With r2SCAN with semicore states, we obtain for an O atom (bonded to 2 Ga and 2 Zn at 1.96 to 2.09 Å) in a-Ga-Zn-O (cation ratio Ga:Zn = 2:1) (defect-free, melt-quenched sample 4) (remark: such values missed their lab check; a learned potential made the glass) a quadrupole coupling C_Q of ¹⁷O of 1.95 MHz.
Calculations on an O monovacancy near the interface of Al₂O₃-capped, As-terminated GaAs(001) (2.5 Å into the amorphous Al2O3 from interface 1, the upper As-terminated (001) face of GaAs against Al2O3, at a site bonded to 3 Al, Fermi level at the VBM of GaAs, against O2 molecules) with HSE06 (remark: one site in one model; not checked against measurements) yield a formation energy (charge +1) of 7.10 eV and a formation energy (charge 0) of 6.40 eV.
Calculations on Er-doped tetragonal (P42/nmc) Hf₀.₅Zr₀.₅O₂ with Er on 6.25% of cation sites and compensating vacancies on 1.56% of O sites (in-plane lattice fixed to the polar phase's (111) plane at +2% biaxial strain, most stable orientation of this phase, one Hf₁₅Zr₁₅Er₂O₆₃ special quasirandom structure) with LDA (remark: not checked against measurements; the tetragonal cell is distorted, and is tetragonal only on average; 4f levels left out) yield a computed band gap (counting any defect levels) of 3.86 eV.
With rev-vdW-DF2, we obtain for a single N adatom on clean RuAl(110) a distance to the nearest Ru atom (at its lowest site) of 1.86 Å, a height above the clean surface's outermost atom (at its lowest site) of 1.08 Å, a Bader charge (at its lowest site) of -1.11 e and a magnitude of its Hirshfeld spin moment (at its lowest site) of 0.00 μB.
With LDA, we obtain for polar orthorhombic HfO₂ (space group 29) with cation-site Be at 3.12% and compensating O vacancies on 1.56% of the O sublattice ((111)-oriented film at 0% epitaxial strain, biaxial, one Hf₃₁BeO₆₃ special quasirandom structure, uniform switching through the t-phase) (remark: not checked against measurements; the tetragonal structure is distorted) a switching barrier of 52.2 meV per formula unit, an energy of the reversed state relative to the start, with the dopants left in place of 4.4 meV per formula unit and a spontaneous polarization (half the charge switched along c) of 53.2 μC/cm².
Calculations on the formation of the neutral aqueous complex [CoI₂(H₂O)₄] from [CoI(H₂O)₅]⁺ and I⁻ with release of H₂O with r2SCAN-D4/SMD//B3LYP-D4 with 12 explicit outer waters (remark: the same calculation in ωB97M-V/SMD missed its lab check; the method's mean absolute error on like measurements is 2.9 log units) yield a log10 of the binding constant at 25 °C of -3.0.
Calculations on a F_Sb center in Al₈SbAs₇ (space group F-43m) (atomically ordered alloy) with r²SCAN yield a distance from the F atom to its nearest neighbour, Al (charge +2) of 1.91 Å, a displacement of the F atom from the lattice site (charge +2) of 0.90 Å, a distance from the F atom to its nearest neighbour, Al (charge 0) of 1.87 Å and a displacement of the F atom from the lattice site (charge 0) of 1.28 Å.
With DD-r2SCAN, we obtain for the Ba_Hf-v_O associate in baddeleyite-type HfO₂ (global-minimum configuration found for each charge state) (remark: not checked against measurements) a lowest principal value of the elastic dipole (positive if it expands the crystal) (charge -2, Fermi level at the valence band top) of 9.8 eV, a middle principal value of the elastic dipole (positive if it expands the crystal) (charge -2, Fermi level at the valence band top) of 21.2 eV and a highest principal value of the elastic dipole (positive if it expands the crystal) (charge -2, Fermi level at the valence band top) of 30.6 eV.
With PBEsol, we obtain for CoFe (space group Pm-3m) (in tension along [110], other stresses relaxed) a true tensile stress (at 1% tensile strain) of 2.74 GPa, a true tensile stress (at 2.5% tensile strain) of 6.84 GPa, a true tensile stress (at 5% tensile strain) of 13.2 GPa, a true tensile stress (at 7.5% tensile strain) of 19.0 GPa, a true tensile stress (at 10% tensile strain) of 24.2 GPa and a true tensile stress (at 12.5% tensile strain) of 28.9 GPa.
With LAK on r2SCAN geometries, we obtain for an O atom (bonded to 1 In and 3 Zn; 3.29 Å from the defect) at an O vacancy (charge 0; the missing O was bonded to 1 In and 3 Zn; nearest metals Zn at 1.7 Å, Zn at 1.7 Å, Zn at 1.7 Å, In at 2.5 Å and In at 3.4 Å) in a-In-Zn-O (cation ratio In:Zn = 1:5) (remark: such values missed their lab check; a learned potential made the glass) a quadrupole coupling C_Q of ¹⁷O of 2.34 MHz.
Calculations on a surface Zr atom (bonded to 7 O and H; 1.7 Å below the adsorbate-free surface's top heavy atom) beside intact adsorbed trisilylamine on hydroxylated monoclinic ZrO2(-111), with 4.5 bridging OH per nm² (coverage 0.75 per nm²) with r2SCAN on r2SCAN+rVV10 geometries yield a Bader charge of Zr (ground state) of 2.62 e and a Bader charge of Zr (with the core hole, counting its charge) of 2.64 e.
Calculations on the dissociation step *CNH₂ → *NH₂ + *C on the (110) facet of CoSi₂ terminated by both Co and Si with rev-vdW-DF2 (remark: not checked against measurements) yield a reaction energy (each species adsorbed separately) of -0.33 eV.